First-principles data

Formula	Space group	Case	Functional	Remark	Result
Au7ZnIn2Sb2	Fmmm	Pt substituting for Au (6-fold site), 1 in 14	r2SCAN-L	-	density of states within about 0.4 eV of the Fermi level 0.365 states/eV per atom
tetragonal Hf3P	I-4, No. 82	-	optB88-vdW	-	density of states within about 0.4 eV of the Fermi level 0.713 states/eV per atom
RuPtAl2	P4/mmm	Pd substituting for Pt, 1 in 8	DFT-PBEsol	-	density of states within about 0.4 eV of the Fermi level 0.200 states/eV per atom
tetragonal Yb2CdS4	I4_1/amd, No. 141	neutral V_Cd center, 28-atom cell	r2SCAN+D4	doubtful: the average over energy may be far from the value at the Fermi level itself, and can even change the other way	density of states within about 0.4 eV of the Fermi level 2.757 states/eV per atom
tetragonal Pd5InSe	P4/mmm, No. 123	Sc_In center, 1 in 4	DFT-HSE06	-	density of states within about 0.4 eV of the Fermi level 0.301 states/eV per atom
orthorhombic Pd2Au5Zn	Pbam, No. 55	neutral V_Zn center, 32-atom cell	DFT-HSE06	-	density of states within about 0.4 eV of the Fermi level 0.226 states/eV per atom
cubic BaSr3Pd	Pm-3m, No. 221	K_Ba center, 1 in 8	optB88-vdW	-	density of states within about 0.4 eV of the Fermi level 0.823 states/eV per atom
Pt3Ir2Al	Cmmm	-	DFT-r2SCAN	-	density of states within about 0.4 eV of the Fermi level 0.967 states/eV per atom
Pt3Ge2	Cmcm	Sn substituting for Ge (7-fold site), 1 in 12	DFT-HSE06	-	density of states within about 0.4 eV of the Fermi level 0.312 states/eV per atom
tetragonal Mn2Ni9Sb	P4/mmm, No. 123	-	DFT-r2SCAN	-	density of states within about 0.4 eV of the Fermi level 0.594 states/eV per atom; spin polarisation near the Fermi level -26.63 %; largest spin moment on one atom 3.592 μB
Sc2PAs	R-3m	N substituting for P, 1 in 13	DFT-HSE06	-	density of states within about 0.4 eV of the Fermi level 0.094 states/eV per atom
Zr5Sn3N	P63/mcm	neutral Zr vacancy (17-fold site), 36-atom cell	DFT-PBEsol	-	density of states within about 0.4 eV of the Fermi level 0.563 states/eV per atom
tetragonal La2Pd2PAsO2	P4mm, No. 99	Sn_As center, 1 in 4	DFT-PBEsol	-	density of states within about 0.4 eV of the Fermi level 0.370 states/eV per atom
orthorhombic Sc4As3S	Cmmm, No. 65	substitutional vanadium impurity at the Sc site (next to 4 As and 2 S), 1 in 16	DFT-PBEsol	-	density of states within about 0.4 eV of the Fermi level 0.286 states/eV per atom; spin polarisation near the Fermi level 7.71 %; net spin moment of the cell 1.935 μB; largest spin moment on one atom 1.954 μB
Hf2Ti2VSe10	-	As_Se center (next to 1 Hf and 2 Ti) in a sheet, 5% As	DFT-r2SCAN	-	density of states within about 0.4 eV of the Fermi level 0.259 states/eV per atom
tetragonal MgIn4Ga4	I4/mmm, No. 139	neutral H_i center, 27-atom cell	DFT-r2SCAN	-	density of states within about 0.4 eV of the Fermi level 0.375 states/eV per atom
cubic TaRhCu4	F-43m, No. 216	-	DFT (LDA)	-	density of states within about 0.4 eV of the Fermi level 0.419 states/eV per atom
tetragonal ZrAg5	P4/mmm, No. 123	Cd_Ag center (site 3 of 3), 1 in 20	DFT-HSE06	-	density of states within about 0.4 eV of the Fermi level 0.450 states/eV per atom
Sc2Ga2Al	P4/mbm	neutral Al vacancy, 30-atom cell	DFT-HSE06	-	density of states within about 0.4 eV of the Fermi level 0.390 states/eV per atom
Au2Sn3	P63/mmc	neutral Au vacancy, 40-atom cell	LAK	-	density of states within about 0.4 eV of the Fermi level 0.381 states/eV per atom
rhombohedral ZrTa3C4	R-3m, No. 166	-	DFT-r2SCAN	-	density of states within about 0.4 eV of the Fermi level 0.282 states/eV per atom
monoclinic PdNi3N	C2/m, No. 12	neutral V_Ni center (site 2 of 3), 30-atom cell	N12	-	density of states within about 0.4 eV of the Fermi level 1.191 states/eV per atom
Hf6ZrN7	C2/m	-	r2SCAN+rVV10	-	density of states within about 0.4 eV of the Fermi level 0.302 states/eV per atom
tetragonal Zr4AuIn3	P4/mmm, No. 123	Hf_Zr center (next to 8 In and 4 Zr), 1 in 16	DFT-HSE06	-	density of states within about 0.4 eV of the Fermi level 0.506 states/eV per atom
tetragonal SrZn2Al6	P4/mmm, No. 123	neutral V_Zn center, 36-atom cell	DFT-r2SCAN	-	density of states within about 0.4 eV of the Fermi level 0.397 states/eV per atom
rhombohedral Co2PdNi2	R3m, No. 160	Li_Pd center, 25% Li	DFT-PBEsol	-	density of states within about 0.4 eV of the Fermi level 1.138 states/eV per atom; spin polarisation near the Fermi level -64.88 %; net spin moment of the cell 19.24 μB; largest spin moment on one atom 1.769 μB
tetragonal Hf3Ti3C2N4	P4mm, No. 99	O_N center (site 3 of 4), 1 in 16	DFT-r2SCAN	-	density of states within about 0.4 eV of the Fermi level 0.274 states/eV per atom
cubic PdSbF6	Fm-3m, No. 225	-	r2SCAN+SOC	-	density of states within about 0.4 eV of the Fermi level 0.497 states/eV per atom
tetragonal TaMo3	P4/mmm, No. 123	W_Mo center (site 1 of 4), 1 in 24	DFT-HSE06	-	density of states within about 0.4 eV of the Fermi level 0.402 states/eV per atom
orthorhombic ZrMoN2	Pnma, No. 62	C_N center (next to 3 Mo and 3 Zr), 1 in 16	HSEsol	-	density of states within about 0.4 eV of the Fermi level 0.202 states/eV per atom
rhombohedral BaMgPdZn	R3m, No. 160	neutral V_Ba center, 32-atom cell	DFT-r2SCAN	-	density of states within about 0.4 eV of the Fermi level 0.507 states/eV per atom
monoclinic Sc5AsTe5	C2/m, No. 12	-	DFT-r2SCAN	-	density of states within about 0.4 eV of the Fermi level 0.407 states/eV per atom